Computed values

[GGA-PBEsol] Pt₂CuAl (I4/mmm): lowest optical phonon at the zone centre (negative if imaginary) = 95.72 cm⁻¹
[r²SCAN] LiCa₂PSe (P4/mmm), biaxial ε_∥ = -4.5%, (001) plane (remark: without LO-TO splitting): highest zone-center phonon frequency = 698 cm⁻¹